DFT results

Calculations on Hf3CBi (Cmcm) with r2SCAN yield an unscreened Drude ħω_p of 3.24 eV, a lowest principal unscreened plasma frequency of 2.68 eV, an energy of the lowest plasmon mode of 18.31 eV, an absorptance averaged over the solar spectrum in the opaque limit of 48 %, a fraction of daylight transmitted by a 10-nm-thick film of 33 % and a spectral width of the hyperbolic regime of 0.00 eV. With r2SCAN, we obtain for Mg3Hf2NbN6 (C2/m) an unscreened Drude ħω_p of 3.14 eV, a lowest principal unscreened plasma frequency of 2.27 eV, an energy of the lowest plasmon mode of 1.40 eV, an optical transparency window width ΔE above the plasmon of 1.30 eV, an absorptance averaged over the solar spectrum in the opaque limit of 70 % and a fraction of daylight transmitted by a 10-nm-thick film of 84 %. With r2SCAN, we obtain for La4AgAl3 (P4/mmm) an unscreened Drude ħω_p of 2.89 eV, a lowest principal unscreened plasma frequency of 2.75 eV, an energy of the lowest plasmon mode of 11.73 eV, a plasmonic FOM (−Re ε/Im ε) at 633 nm of 0.33, an absorptance averaged over the solar spectrum in the opaque limit of 39 % and a fraction of daylight transmitted by a 10-nm-thick film of 21 %. Calculations on Rh2AuGa (P4/mmm) with r2SCAN yield an unscreened Drude ħω_p of 5.80 eV, a lowest principal unscreened plasma frequency of 4.56 eV, a plasmonic FOM (−Re ε/Im ε) at 633 nm of 0.07, an absorptance averaged over the solar spectrum in the opaque limit of 36 %, a fraction of daylight transmitted by a 10-nm-thick film of 22 % and a spectral width of the hyperbolic regime of 0.00 eV. Calculations on Dy12Re5C15 (P-62m) with r2SCAN yield an unscreened Drude ħω_p of 1.44 eV, a lowest principal unscreened plasma frequency of 1.35 eV, an energy of the lowest plasmon mode of 17.22 eV, an absorptance averaged over the solar spectrum in the opaque limit of 57 %, a fraction of daylight transmitted by a 10-nm-thick film of 31 % and a spectral width of the hyperbolic regime of 0.00 eV. Calculations on Y3RhZn8 (R3m) with r2SCAN yield an unscreened Drude ħω_p of 2.80 eV, a lowest principal unscreened plasma frequency of 1.91 eV, an energy of the lowest plasmon mode of 13.63 eV, a plasmonic FOM (−Re ε/Im ε) at 633 nm of 0.05, an absorptance averaged over the solar spectrum in the opaque limit of 41 % and a fraction of daylight transmitted by a 10-nm-thick film of 24 %. Calculations on Ti4AuSnN2 (P-6m2) with r2SCAN yield an unscreened Drude ħω_p of 3.22 eV, a lowest principal unscreened plasma frequency of 1.69 eV, an energy of the lowest plasmon mode of 14.85 eV, an absorptance averaged over the solar spectrum in the opaque limit of 41 %, a fraction of daylight transmitted by a 10-nm-thick film of 19 % and a spectral width of the hyperbolic regime of 0.00 eV. With r2SCAN, we obtain for PtCuAg (P3m1) an unscreened Drude ħω_p of 7.11 eV, a lowest principal unscreened plasma frequency of 5.93 eV, a plasmonic FOM (−Re ε/Im ε) at 633 nm of 0.73, an absorptance averaged over the solar spectrum in the opaque limit of 28 %, a fraction of daylight transmitted by a 10-nm-thick film of 30 % and a spectral width of the hyperbolic regime of 0.00 eV. Calculations on Hf5Ir6Zn (Immm) with r2SCAN yield an unscreened Drude ħω_p of 4.61 eV, a lowest principal unscreened plasma frequency of 2.44 eV, an energy of the lowest plasmon mode of 18.78 eV, an absorptance averaged over the solar spectrum in the opaque limit of 44 %, a fraction of daylight transmitted by a 10-nm-thick film of 23 % and a spectral width of the hyperbolic regime of 0.08 eV. Calculations on ZrZnSi (P-6m2) with r2SCAN yield an unscreened Drude ħω_p of 2.47 eV, a lowest principal unscreened plasma frequency of 2.37 eV, an energy of the lowest plasmon mode of 16.69 eV, an absorptance averaged over the solar spectrum in the opaque limit of 47 %, a fraction of daylight transmitted by a 10-nm-thick film of 23 % and a spectral width of the hyperbolic regime of 0.00 eV. With r2SCAN, we obtain for ScPtZn (Cmcm) an unscreened Drude ħω_p of 4.96 eV, a lowest principal unscreened plasma frequency of 3.85 eV, an energy of the lowest plasmon mode of 13.17 eV, a plasmonic FOM (−Re ε/Im ε) at 633 nm of 0.32, an absorptance averaged over the solar spectrum in the opaque limit of 42 % and a fraction of daylight transmitted by a 10-nm-thick film of 38 %. With r2SCAN, we obtain for HfNb3 (Cmcm) an unscreened Drude ħω_p of 5.25 eV, a lowest principal unscreened plasma frequency of 5.05 eV, an energy of the lowest plasmon mode of 13.23 eV, a plasmonic FOM (−Re ε/Im ε) at 633 nm of 0.64, an absorptance averaged over the solar spectrum in the opaque limit of 31 % and a fraction of daylight transmitted by a 10-nm-thick film of 30 %.